DFT results

* (100) PtNi3 surface (space group C2/m), film thickness 8.5 Å: PBEsol (remark: doubtful: it includes the strain energy of another functional's geometry) surface energy 2.40 J/m²
* (001) aluminum nitride surface (space group Fm-3m), film thickness 16.2 Å: HSE06+D3(BJ) electron affinity 1.03 eV [measured: AlN (wurtzite, P63mc): electron affinity 1.9 eV (298 K)]
* SiGe2N4 (space group Imma): PBEsol volume 9.4 Å³ per atom
* thallium, (0001)-oriented slab, with a thickness of about 14 Å: PBE lattice constant a 3.618 Å, mean distance to the nearest neighbour 3.455 Å, height between the outermost atoms 11.05 Å
* (001) NaCl-type indium phosphide surface, film thickness 16.4 Å: LDA (VWN) density of states within about 0.2 eV of the Fermi level 0.585 states/eV per atom
* SrLi3 (space group Fm-3m): PBEsol volume 29.6 Å³ per atom
* half-Heusler LiMgAs, neutral Mg on the Li site, 48 atoms per supercell: PBE (remark: doubtful: the moment doesn't fit the electron count, so bands are partly filled on this k-mesh) calculated widest gap near the Fermi level 1.295 eV, calculated gap between filled and empty levels 0.000 eV
* (111) cubic silver(I) oxide surface, film thickness 10.9 Å: revPBE surface energy 0.45 J/m²
* (110) boron nitride surface (space group F-43m), film thickness 6.4 Å: HSE06@PBE calculated band gap 3.74 eV [measured: bulk BN (cubic, F-43m): band gap 6.0 eV]
* BiSbTe3 (space group P2/m), 2D sheet, 1-layer: HSE06@PBE ionization potential 5.36 eV
* Mo2SSe3 (space group P2/m), 2D sheet, 2-layer: PBE+D3(BJ) ionization potential 5.40 eV
* (001) NaCl-type aluminum arsenide surface, film thickness 13.1 Å: r2SCAN work function 4.83 eV
* Bi3SbSeTe5 (space group Cm), sheet, 1 layer: r2SCAN+D3(BJ) (remark: doubtful) ionization potential 5.36 eV
* HInO2 (space group Pmn21), (100) surface, 10.0 Å film: PBEsol ionization potential 6.49 eV
* xenotime yttrium phosphate: SevenNet-l3i5 (machine-learned potential) shear modulus (Hill average) 57.31 GPa, Young's modulus (Hill average) 150.5 GPa, elastic constant C11 238.6 GPa, elastic constant C12 31.11 GPa, elastic constant C13 93.08 GPa, elastic constant C33 340.4 GPa
* In6Al2SbAs7 (space group Amm2): MACE-MPA-0 (machine-learned potential) formation energy -0.26 eV per atom
* PbSnO2 (space group P4/nmm), 2D sheet, 5-layer: PBE+D3(BJ) mean distance to the nearest neighbour 2.279 Å, height between the outermost atoms 22.28 Å, mean spacing of the layers 4.973 Å
* FePd (space group P63/mmc), (10-10) surface, 7.0 Å film: r2SCAN+rVV10 (remark: doubtful: it includes the strain energy of another functional's geometry) surface energy 1.88 J/m²
* RbLiO (space group P63/mmc), Pb substituting for Li, substituted fraction x = 1/8: LDA substitution energy 3.36 eV
* AuIn2 (space group P4/nmm), neutral In vacancy (next to 1 Au and 12 In), 24-atom cell: PBE mean outward shift of the defect site's first shell of neighbours -0.049 Å, largest shift of a host atom 0.110 Å
* TiWAl6 (space group P4/mmm), neutral Ti-site vacancy, 32 atoms per supercell: PBE mean outward shift of the defect site's first shell of neighbours -0.019 Å, largest shift of a host atom 0.122 Å
* malayaite (CaSnSiO5): PBEsol mean distance from Si to its 4 nearest neighbours 1.650 Å
* WSiC2 (space group R3m), B substituting for C (4-fold site), substituted fraction x = 1/14: r2SCAN substitution energy 0.56 eV
* (110) LuNiZnIn surface (space group F-43m), film thickness 9.1 Å: PBE work function 4.00 eV
* gamma-InSe (space group R3m): PBE+D3(BJ) calculated widest gap near the Fermi level 0.292 eV, calculated gap between filled and empty levels 0.292 eV [measured: band gap 1.32 eV (rhombohedral, indirect)]
* Sm-type lithium metal, substitutional Cd (site 1 of 2), substituted fraction x = 1/48: PBEsol lattice constant a 3.052 Å, lattice constant c 22.46 Å, mean distance from the doped site to its 12 nearest neighbours 2.974 Å, change in volume per atom -1.324 %
* NbMoCN (space group P3m1), Sb substituting for Mo, 11.1% Sb: r2SCAN lattice constant a 2.990 Å, lattice constant c 5.538 Å, mean distance from the doped site to its 6 nearest neighbours 2.359 Å, change in volume per atom 2.350 %
* MgZnSiGeO6 (space group R3): PBE volume 9.7 Å³ per atom
* cesium hexachlorogermanate, (111)-oriented slab, with a thickness of about 11 Å: LDA electron affinity 4.62 eV
* TaNbTiVSe8 (space group P-1): PBEsol volume 20.5 Å³ per atom
* cesium nickel chloride (space group P63/mmc), neutral Cl-site vacancy, 30 atoms per supercell: PBEsol net spin moment of the cell 11 μB, largest spin moment on one atom 1.414 μB
* iridarsenite (iridium diarsenide) (space group P21/c), (010) slab, film thickness 6.1 Å: PBEsol electron affinity 4.59 eV